Task: estimate the HSE06 result for Ir on Si's site in α-quartz SiO2 in P3221 (net spin 0 μB at charge +1 and 1 μB at charge 0, in a metastable form at charge 0).
Answer: configuration-coordinate difference ΔQ between the q = +1 and q = 0 equilibrium geometries 4.09 amu^½ Å and largest atom displacement on changing charge state, +1/0 0.34 angstrom

Q: What does r2SCAN give for N on O's site in monoclinic HfO2 in P21/c (on the O site with 3 Hf neighbours at a mean 2.08 Å, net spin 0 μB at charge +1 and 1 μB at charge 0) (remark: one charge is never the lowest (negative U))?
A: The configuration-coordinate difference ΔQ between the q = +1 and q = 0 equilibrium geometries is 6.06 amu^½ Å and the largest atom displacement on changing charge state, +1/0 is 0.84 angstrom.

Q: What does HSE06 give for substitutional copper (Cu_Si) in diamond cubic Si (net spin 1 μB at charge 0 and 0 μB at charge -1) (remark: the spin is unsure)?
A: The configuration-coordinate difference ΔQ between the q = 0 and q = -1 equilibrium geometries is 2.96 amu^½ Å and the largest atom displacement on changing charge state, 0/-1 is 0.18 angstrom.

Task: estimate the r2SCAN result for a silicon-on-nitrogen antisite defect (Si_N) in β-Si₃N₄ (on the N site with 3 Si neighbours at a mean 1.74 Å, net spin 1 μB at charge 0 and 0 μB at charge -1, in a metastable form at charge 0) (remark: one charge is never the lowest (negative U)).
Answer: configuration-coordinate difference ΔQ between the q = 0 and q = -1 equilibrium geometries 3.51 amu^½ Å and largest atom displacement on changing charge state, 0/-1 0.55 angstrom

Q: What does HISS give for iridium on the gallium site (Ir_Ga) in CuAu-type In₀.₅Ga₀.₅As (net spin 0 μB at charge +2 and 1 μB at charge +1)?
A: The configuration-coordinate difference ΔQ between the q = +2 and q = +1 equilibrium geometries is 2.99 amu^½ Å and the largest atom displacement on changing charge state, +2/+1 is 0.12 angstrom.

Task: estimate the DD-r2SCAN result for zinc on the gallium site (Zn_Ga) in wurtzite GaN in No. 186 (net spin 1 μB at charge 0 and 0 μB at charge -1).
Answer: configuration-coordinate difference ΔQ between the q = 0 and q = -1 equilibrium geometries 1.76 amu^½ Å and largest atom displacement on changing charge state, 0/-1 0.15 angstrom

Q: What does HISS give for hydrogen at an interstitial site adjacent to nitrogen on the carbon site (Hᵢ–N_C) in 4H-SiC (on the quasi-cubic site of C, net spin 0 μB at charge +2 and 1 μB at charge +1) (remark: it has rearranged away from the named sites; one charge is never the lowest (negative U); the pair isn't bound at some charges)?
A: The configuration-coordinate difference ΔQ between the q = +2 and q = +1 equilibrium geometries is 1.73 amu^½ Å and the largest atom displacement on changing charge state, +2/+1 is 1.22 angstrom.

Task: estimate the DD-r2SCAN result for nitrogen at an interstitial site (Nᵢ) in monoclinic indium gallium zinc oxide (InGaZnO₄) in No. 10 (with its cations ordered, net spin 0 μB at charge +5 and 1 μB at charge +4) (remark: one charge is never the lowest (negative U); an unsure charge correction).
Answer: configuration-coordinate difference ΔQ between the q = +5 and q = +4 equilibrium geometries 3.93 amu^½ Å and largest atom displacement on changing charge state, +5/+4 0.22 angstrom